| compound | system | functional | remark | result |
|---|---|---|---|---|
| dehydrated amorphous SiO₂ with 1.4 free OH groups per nm² and strained, exposed Si atoms | bis(ethylcyclopentadienyl)ruthenium adsorbed on a full inhibitor layer of aniline (bound by aniline → C6H6N* + H*; 1.4 per nm²), less one molecule per cell,, 1.45 nm² cell | transition-state theory on r2SCAN+rVV10 | not checked against measurements; crowded by its periodic images; one patch of a glass that a learned potential made; the slab has a lower form; with estimated vibrations | E_a(molecular desorption, 250 °C) in the Arrhenius rate law 1.00 eV; log10 of the frequency factor for molecular desorption in s⁻¹ at 250 °C 18.2; log10(k_des/s⁻¹) for molecular desorption at 150 °C 6.4; log10(k_des/s⁻¹) for molecular desorption at 250 °C 8.6; log10(k_des/s⁻¹) for molecular desorption at 350 °C 10.2 |
| TiN(100) (clean surface) | MoCl5 adsorbed on a full inhibitor layer of diethyl disulfide (bound by Et2S2 → 2 C2H5S*; 2.8 per nm²), 1.78 nm² cell | transition-state theory on optB88-vdW//r2SCAN+rVV10 | not checked against measurements; its electronic state is in doubt; the adsorbed precursor is ionized, so this holds only at about one per cell; with estimated vibrations | E_a(molecular desorption, 400 °C) in the Arrhenius rate law 1.30 eV; log10(k_des/s⁻¹) for molecular desorption at 250 °C 4.3; log10(k_des/s⁻¹) for molecular desorption at 400 °C 7.2; log10(k_des/s⁻¹) for molecular desorption at 550 °C 8.9 |
| aminated monoclinic HfO₂(001) with 3.8 × 10¹⁴ cm⁻² bridging NH₂ and 3.8 × 10¹⁴ cm⁻² bridging OH | MoF6 adsorbed, 1.06 nm² cell | transition-state theory on optB88-vdW//r2SCAN+rVV10 | not checked against measurements; includes a surface proton's move; the slab has a lower form | E_a(molecular desorption, 250 °C) in the Arrhenius rate law 1.04 eV; log10(k_des/s⁻¹) for molecular desorption at 150 °C 5.4; log10(k_des/s⁻¹) for molecular desorption at 250 °C 7.8; log10(k_des/s⁻¹) for molecular desorption at 350 °C 9.4; log10(k_des/s⁻¹) for molecular desorption at 450 °C 10.5 |
| clean W(110) surface | triethylaluminium adsorbed on a full inhibitor layer of aniline (bound by aniline → C6H6N* + ½ H2; 2.7 per nm²), 1.48 nm² cell | transition-state theory on optB88-vdW//r2SCAN+rVV10 | not checked against measurements; with estimated vibrations | E_a(molecular desorption, 250 °C) in the Arrhenius rate law 1.41 eV; log10(k_des/s⁻¹) for molecular desorption at 150 °C 3.6; log10(k_des/s⁻¹) for molecular desorption at 250 °C 6.8; log10(k_des/s⁻¹) for molecular desorption at 350 °C 9.0 |
| clean Ru(0001) surface | bis(ethylcyclopentadienyl)manganese adsorbed, 1.01 nm² cell | transition-state theory on r2SCAN+rVV10 | crowded by its periodic images; the adsorbed molecule has a nearly broken bond; the gas's spin state is unsure | E_a(molecular desorption, 250 °C) in the Arrhenius rate law 4.61 eV; log10 of the frequency factor for molecular desorption in s⁻¹ at 250 °C 21.7; log10(k_des/s⁻¹) for molecular desorption at 150 °C -33.2; log10(k_des/s⁻¹) for molecular desorption at 250 °C -22.7; log10(k_des/s⁻¹) for molecular desorption at 350 °C -15.6; log10(k_des/s⁻¹) for molecular desorption at 450 °C -10.5 |